1. CuSeY2 (Cmcm, No. 63): HSE06 hybrid DFT calculated bandgap 0.00 eV
2. MgMnO6Ti2 (R3, No. 146): r2SCAN meta-GGA net spin moment 0.00 μB/atom
3. Sc3Bi2Te (I4/mmm): r2SCAN meta-GGA surface energy for the energetically favored orientation and termination 0.46 J/m^2, Φ (lowest-energy face, lowest-energy termination) 3.63 eV
4. TlSe-type InTe: r²SCAN+rVV10 net spin moment 0.00 μB/atom
5. rock-salt CaO (Fm-3m, No. 225): r²SCAN for the defects, against the other code's G0W0 band edges p-type pinning level above the G0W0 valence band edge 0.57 eV, depth of the n-type pinning level below the G₀W₀ quasiparticle CBM 0.20 eV
6. Fe6Ga (R-3m): r2SCAN meta-GGA bulk modulus B_0 171 GPa
7. monoclinic NbTe2 (C2/m): vdW-DF3-opt2 formation energy per atom -0.46 eV/atom
8. Y3RuGe3 (C2/m), (20-1) surface: r2SCAN meta-GGA workfunction 2.73 eV